Simulation summary

Task: estimate the r²SCAN result for Hf4InBi in Cmmm, #65.
Answer: lattice constant a 5.208 Å, lattice constant b 9.826 Å, lattice constant c 5.195 Å, density 12.96 g/cm³, mean distance to the nearest neighbour 3.063 Å and mean distance from Hf to its 14 nearest neighbours 3.276 Å

Task: estimate the MACE-MPA-0 (machine-learned potential) result for Mg4Ge2SnSiN8 in C2.
Answer: shear modulus (Hill average) 68.52 GPa, Young's modulus (Hill average) 176.4 GPa, highest zone-centre vibration of the computed cell 715.8 cm⁻¹, energy of mixing from Mg2GeSiN4 and Mg2GeSnN4 in the I-4 structure 26.40 meV/atom, Poisson's ratio (Hill average) 0.287 and longitudinal speed of sound in a polycrystal 7.397 km/s

Task: estimate the r2SCAN+D3(BJ) result for a sheet of Li2PtBr6 in P-31m (3 layers).
Answer: electron affinity 5.2 eV

Task: estimate the HSEsol result for VSn2S2Se4 in Cm, #8.
Answer: largest spin moment on one atom 1.552 μB

Task: estimate the HSE result for substitutional arsenic on the titanium site in delta′-Ti2N in I41/amd, #141 (substituted fraction x = 1/20).
Answer: substitution energy 3.4 eV

Task: estimate the HSE result for a (10-10)-oriented surface of Sc3RhGa3Si2 in P-62m, #189 (film 17.0 angstroms in thickness) (remark: doubtful: it includes the strain energy of another functional's geometry).
Answer: surface energy 1.4 J/m²

Task: estimate the r²SCAN result for neutral tin on the platinum site in PtPdSn4 in P4/mmm, #123 (24-site supercell).
Answer: density of states within about 0.4 eV of the Fermi level 0.386 states/eV per atom

Measurements on HgS (red, hexagonal, P3121) find a refractive index of 2.85 (at 589 nm, lower of two listed values).
Task: estimate the MVS result for HgS in Pmn21.
Answer: onset of strong absorption (10 per μm) 2.684 eV, reflectance at 589 nm 24.25 %, refractive index at 589 nm 2.934, extinction coefficient at 589 nm 0.125, refractive index at 193 nm 1.848 and extinction coefficient at 193 nm 1.598